Computed values

## InGaZnO4 quenched into the amorphous state at 3 K ps⁻¹, O atom (neighbours Ga at 1.90 Å (which has 3 O), Zn at 1.97 Å (4 O), In at 2.14 Å (5 O); 1.94 Å from the defect) at an O vacancy holding one H (charge -1; as H on metal; the missing O was bonded to 3 Ga; nearest metals Ga at 1.9 Å, Ga at 2.4 Å, Ga at 2.5 Å, Ga at 2.7 Å and Zn at 3.4 Å)
DFT (r2SCAN) results
remark: not checked against measurements; a learned potential made the glass; it may ionize in a larger cell; metals trap two of the electrons, and in HSE06 such forms are almost never as stable as charge +1; without the cell's charged background, about 0.2 eV higher per unit of positive charge; with the core hole its sign may differ
initial-state chemical shift of the O 1s binding energy from its mean in the defect-free film: -0.46 eV
initial-state O 1s core-level shift (CLS) from the same atom's binding energy in the pristine structure: -0.64 eV